Calculated properties

formula	space group	theory	remark	formation energy [eV per atom]
Ni2Lu Laves phase	Fd-3m	SevenNet-l3i5 (machine-learned potential)	-	-0.53
Li2HPSe4	P1	PET-OMat-S (machine-learned potential)	-	-0.51
RuNb5	P4/mmm	WC	doubtful: it includes the strain energy of another functional's geometry	-0.13
In4NPBi2	P3m1	r²SCAN	-	0.11
Ru12YB6	R-3m	OFR2	doubtful: it includes the strain energy of another functional's geometry	-0.23
C10F8	P2_1/c	PET-MAD-S 1.6+D3(BJ) (machine-learned potential)	-	-0.85
Al2PdRhFe2Ti2	P-4m2	r²SCAN	doubtful	-0.62
Zr2PtS3Se3	R3	r²SCAN+D3(BJ)	-	-1.22